crystal  symmetry  case  method  remark  energy relative to the ferromagnetic start [meV per V atom]
rhombohedral MgVO3  R-3  ferromagnetic (10-10) planes stacked antiferromagnetically  PBEsol+SOC  doubtful: it includes the strain energy of another functional's geometry  47.75